First-principles data

KRhS2 [P-3m1] | HLE17 | hole effective mass m_h* harmonically averaged over directions 1.627 m_e
Rb2Na4Ag2S3O [Pm, No. 6] | HSE06 hybrid DFT (remark: doubtful) | hole effective mass m_h* harmonically averaged over directions 2.744 m_e
HfTi3Si2C6 [P3m1] | r2SCAN-L | hole effective mass m_h* harmonically averaged over directions 1.717 m_e
YLuAt6 [Amm2] | rVV10 | hole effective mass m_h* harmonically averaged over directions 0.741 m_e | maximum phonon frequency at Γ (simulation cell) 155.5 cm^-1 | ΔH_mix relative to LuAt3 (Cmcm) and YAt3 (Cmcm) 3.735 meV per atom
Tl2CaF4 [I4/mmm, No. 139] | DFT-LDA | hole effective mass m_h* harmonically averaged over directions 1.633 m_e
Rb3Ag3Sb2 [R-3m, No. 166] | DFT (PBEsol) | hole effective mass m_h* harmonically averaged over directions 0.648 m_e | shear modulus (VRH average) 9.02 GPa | polycrystalline Young's modulus (Hill) 23.52 GPa | stiffness matrix element C11 33.55 GPa | stiffness matrix element C12 11.96 GPa
K2LiSb [R3m, No. 160] | optB88-vdW | hole effective mass m_h* harmonically averaged over directions 0.381 m_e | shear modulus (VRH average) 8.76 GPa | polycrystalline Young's modulus (Hill) 21.67 GPa | stiffness matrix element C11 36.95 GPa | stiffness matrix element C12 10.69 GPa
PbZn3Se4 [P-43m] | r2SCAN meta-GGA | hole effective mass m_h* harmonically averaged over directions 0.678 m_e
BaCaW2O8 [I-4m2] | DFT (PBEsol) (remark: doubtful) | hole effective mass m_h* harmonically averaged over directions 2.200 m_e
Sr3Zn3Bi2AsH3 [R3, No. 146] | MGGAC | hole effective mass m_h* harmonically averaged over directions 0.192 m_e
Bi4Se3O4 [Amm2] | HLE16 (remark: doubtful) | hole effective mass m_h* harmonically averaged over directions 0.585 m_e
Cs2AuI [P4/mmm, No. 123] | DFT-LDA | hole effective mass m_h* harmonically averaged over directions 0.359 m_e
AuBiW2O8 [I-4] | TASK (remark: doubtful) | hole effective mass m_h* harmonically averaged over directions 5.748 m_e
CuAgCdSnS4 [I-4, No. 82] | mBJ | hole effective mass m_h* harmonically averaged over directions 0.577 m_e
Na2InPS4 [I-42m, No. 121] | DFT (PBEsol) | hole effective mass m_h* harmonically averaged over directions 1.511 m_e
Rb2SiF2Cl4 [C2/m, No. 12] | r2SCAN meta-GGA (remark: doubtful) | hole effective mass m_h* harmonically averaged over directions 1.658 m_e